First-principles data

When Al(CH3)2Cl(ads) → Al(CH3)2(ads) + Cl(ads) on Al3Ti(110) (Al termination, Br precoverage 8.6 nm⁻²) (1.4 nm² cell) is calculated with optB88-vdW//rev-vdW-DF2 (remark: the same calculation in rev-vdW-DF2 missed its lab check on clean surfaces' barriers; the layer has a lower arrangement that the search missed; the surface itself rearranges; counts from the reactant's rearranged layer; the top may be too high, as its layer is in a higher form than the reactant's; may include a further rebuilding of the surface), the transition-state energy referenced to the vapor-phase reactant is 1.03 eV.
When the ligand transfer F* + Al(CH3)3 → CH3* + AlF(CH3)2, which hands CH3 to a top Hf atom (originally bonded to 5 F and 3 O) on F-terminated m-HfO2(-111) (18.3 F nm⁻²) (1.31 nm² cell) is calculated with rev-vdW-DF2//r²SCAN+rVV10 (remark: not checked against measurements; the starting site has a lower form; the surface is metastable, as it has a lower form), the relative energy of the most stable bound configuration found, referenced to the separated reactants is -1.35 eV and the reaction energy from the most strongly bound state found to the separated products is 1.57 eV.
When an ordered monolayer of the alcohol C18H38O (R-OH → RO* + ½ H2, R = octadecyl) on bare Al(111) (4.15 molecules per nm², 2 per cell) is calculated with rev-vdW-DF2 (remark: not checked against measurements), the work function Φ of the uncoated substrate is 4.25 eV.
When the band of the Hf-N stretch of NH bonded to Hf and Si (one mode per cell) at the reacting site after the step N-H* + Hf(NEtMe)4 → N-Hf(NEtMe)3* + HNEtMe on Si(100)-(2×1), with one NH2 and one H on each dimer, and every NH2 on the same side of the row (1.2 nm² cell) is calculated with DFT-PBEsol (remark: the product may have lower forms), the harmonic vibrational frequency is 450 1/cm.
We ran LAK on r²SCAN geometries on an O atom (bonded to 2 In and 1 Ga; 2.48 Å from the defect) at interstitial H (charge +1; as a hydroxyl; nearest metals Ga at 2.5 Å, In at 2.6 Å, In at 2.8 Å, In at 3.1 Å and In at 3.3 Å) in amorphous In-Ga-Zn oxide (In:Ga:Zn = 3:2:1) (remark: such values missed their lab check; a learned potential made the glass) and found that its C_Q(¹⁷O) is 4.87 MHz.
We ran DFT-PBEsol on the band of the skeletal bend at CH bonded to two C and two Mo (one mode per cell) at the reacting site after the step Pt(MeCp)Me3 → Pt(MeCp)Me2* + Me* on pristine Mo(110) slab (1.1 nm² cell) (remark: not checked against measurements; other bonds also changed, which the equation doesn't show; the product may have lower forms) and found that its infrared band strength per cell for out-of-plane polarisation is 0.0 km/mol.
We ran r²SCAN+rVV10 on r²SCAN geometries on cleavage along the (101) plane of TaAl3 [I4/mmm, No. 139] (D022 structure, with a stepped cut in a cell of 5.04 × 7.40 Å at 73°) (remark: not checked against measurements; r2SCAN probably overstates the clean faces' magnetism) and found that its relaxed W_sep (two-surface total, lowest-energy r2SCAN geometry found) is 4.49 J m⁻².
We ran B3LYP-D4/C-PCM on the first transition state in the aqueous cleavage of the Ti-O bond of Ti(OH)3-OTi(OH)3 (a cluster model of TiO2) by HF2⁻ (2 further explicit waters, etchant at 1 mol/L, a path on which the metal first binds the new group; at this point: Ti-F forms and H transfer) and found that its r(Ti–O_leaving) is 1.819 Å, its unsigned wavenumber of the imaginary mode is 92 1/cm, its length of the forming Ti–F bond is 2.686 Å and its angle between the forming bond and the leaving-group bond is 78 °.
When the etch step (*Si)SiCl3 → *SiCl + SiCl2(g) (SiCl2 leaving; once the site has reacted with 2 Cl2) on Si0.5Ge0.5(100)-(2×1):Cl (one Cl per dimer atom) (at the Si that starts bonded to Cl at 2.05, Cl at 2.05, Cl at 2.06 and Si at 2.46 Å, whose 2.06 Å bond breaks, whose 2.46 Å bond breaks, 1.22 nm² cell) is calculated with r²SCAN+rVV10 (remark: this method missed its lab check on barriers; includes the strain of a crowded layer; may include the relief of strain in an etched pit; one random arrangement of the alloy), the activation energy of the reverse reaction starting from the adsorbed products is 0.11 eV.
We ran DD-RSH-CAM on interstitial H in Al4Sb3As [P-43m] (an ordered alloy) and found that its d_min(H–As), q = +1 is 1.57 Å and its d_min(H–Al), q = -1 is 1.83 Å.
When Ir on Cd's site in Mg3CdTe4 [P-43m] (an ordered alloy) is calculated with hybrid DFT (HSE06), the zero-phonon transition energy for hole capture by the q = -1 defect is 2.05 eV, the Franck-Condon shift d_FC for capture of a hole by a center of charge -1 is 0.35 eV, the mean phonon energy ħω for hole capture at q = -1 is 18 meV, the lower bound to the Huang-Rhys S factor for hole capture at a centre in charge state -1 is 19.4, the classical nonradiative hole-trapping barrier (defect charge -1 before capture) is 2.05 eV and the emission maximum assuming radiative hole capture by a center of charge -1 is 1.70 eV.
We ran DFT-PBEsol on the band of the Si-O stretch of OH bonded to Si (mixed with the bend of OH bonded to Si; motion of the slab's own bonds; 9 modes per cell) at the reacting site before the step O-H* + Hf(OiPr)4 → O-Hf(OiPr)3* + iPrOH on OH-terminated α-cristobalite SiO2(101) with 4.9 single Si-OH groups per nm² (1.6 nm² cell) (remark: not checked against measurements) and found that its infrared band strength per cell for out-of-plane polarisation is 580 km/mol.
We ran HSE06 ΔSCF on r²SCAN+rVV10 geometries on a Cl atom (in Cl5W; bonded to W, and to Zr of the surface; one of 2 alike) of reacted WCl6 (split into Cl5W (on O and Zr) and Cl (on Zr)) on clean (-111) face of ZrO2 in the monoclinic phase (coverage 0.75 per nm²) (remark: its lab check passed, but had no case like this; other products may be lower; less sure, as electrons probably drifted into a level that the hole pulls down) and found that its BE(Cl 2p3/2) relative to E_vac of the surface prior to adsorption (single-line experimental calibration) is 204.52 eV.
When a manganese-for-aluminum substitution in corundum (Al2O3) (charge +1, spin 3/2, about C3 symmetry, nucleus: Al with 6 O at 1.83 to 2.02 Å, 2.66 Å from the atom with the most spin) is calculated with PBEsol on HSE06 geometries, the aluminum-27 nuclear quadrupole coupling eQV_zz/h is 4.52 MHz and the spin density integrated over the atom's Voronoi cell is 0.004 electrons.
When Mn at the Mo(110)/Ru(0001) coincidence interface (one solute atom per 1.05 nm², matched at 15:16 surface cells, rotated by 24.7°, Ru strained by 3% and 0.9%) is calculated with DFT-PBEsol (remark: the same calculation in r2SCAN missed its lab check; an idealized interface, with no sites tried inside the Ru), the Rice-Wang ΔW_sep per solute, solute retained on the cleaved Mo surface (< 0 embrittling) is -0.02 eV.
When an In atom (bonded to 5 O; 3.56 Å from the defect) at an O vacancy (charge +2; the missing O was bonded to 2 In and 2 Zn; nearest metals Zn at 2.2 Å, In at 2.3 Å, In at 2.5 Å, Zn at 2.5 Å and In at 3.4 Å) in amorphous oxide with a metal composition of In:Ga:Zn = 10:1:1 is calculated with LAK on r²SCAN geometries (remark: such values missed their lab check, which had only other elements; a learned potential made the glass), the C_Q(¹¹⁵In) is -112 MHz.
When the reaction Ni(EtCp)* + H* → Ni* + EtCpH* on Ni/Si-terminated NiSi(010) (axes b < a < c) (EtCpH: 1-ethylcyclopentadiene) is calculated with optB88-vdW//rev-vdW-DF2 (remark: the same calculation in rev-vdW-DF2 missed its lab check; the surface itself rearranges; only an estimate, as no saddle converged), the E_a relative to separately adsorbed reactants is 1.87 eV.
We ran HISS on interstitial O atom in the vicinity of the a-HfO2/a-In2O3 interface (0.3 Å into the amorphous HfO2 from interface 2, bonded to 1 Hf + 2 O at charge +2, bonded to 3 Hf at charge -2, Fermi level at the VBM of amorphous In2O3, against O2 molecules) (remark: one site in one model; includes a wider rearrangement of the stack; its depth differs with its charge; not checked against measurements) and found that its defect formation energy in charge state -2 is 4.94 eV.
When a regular Si-O bond near the interface of HfO2 on Si(001) (0.1 Å into the Si from interface 2, the lower (001) face of Si against HfO2, total charge 0, reaction: Si-O + H2 → Si-H + H-O) is calculated with RPBE + transition-state theory with a kT/h prefactor (remark: one path at one site in one model; the products have a lower arrangement; not checked against measurements), the log10 of the reverse-reaction rate per second with zero-point vibrational energy correction, 125 °C is 7.1 and the log10 of the reverse-reaction rate per second with zero-point vibrational energy correction, 400 °C is 9.7.
When Ag transport along the (10-12)/[1-210] symmetric tilt grain boundary in hexagonal close-packed Ru is calculated with RPBE (remark: the same calculation in r2SCAN missed its lab check), the energy change on segregation from the lowest-energy site in bulk Ru (negative if energetically favourable) is -0.62 eV.
We ran hybrid DFT (HSE06) on a silver interstitial in tetragonal BaTiO3 [P4mm, No. 99] (remark: the perfect host is probably unstable at 0 K) and found that its d_min(Ag–O), q = +3 is 1.96 Å, its d_min(Ag–O), q = +2 is 2.08 Å and its d_min(Ag–O), q = +1 is 2.17 Å.
We ran DFT (r2SCAN) on Ti on Hf's site in HfSiO4 [I41/amd] (net spin 0 μB at charge 0 and 1 μB at charge -1) (remark: such values missed their lab check) and found that its photoluminescence linewidth at 0 K for recombination of a conduction-band electron with the defect in charge state 0 is 0.56 eV and its PL FWHM (0 K, hole capture, initial charge -1) is 0.55 eV.
We ran DFT (r2SCAN) on a rhodium-for-magnesium substitution in MgAl2O4 spinel and found that its d_min(Rh–O), q = -3 is 1.96 Å and its rhodium displacement from the lattice site in the -3 charge state is 0.81 Å.
When an O atom (bonded to 3 Ga and 1 Zn; 2.48 Å from the defect) at an O vacancy holding one H (charge +1; as H on metal; the missing O was bonded to 1 In, 1 Ga and 1 Zn; nearest metals Ga at 1.9 Å, In at 2.2 Å, Zn at 2.2 Å, Ga at 3.4 Å and Ga at 3.6 Å) in amorphous oxide with a metal composition of In:Ga:Zn = 1:4:1 is calculated with LAK on r²SCAN geometries (remark: such values missed their lab check; a learned potential made the glass), the C_Q(¹⁷O) is -1.99 MHz.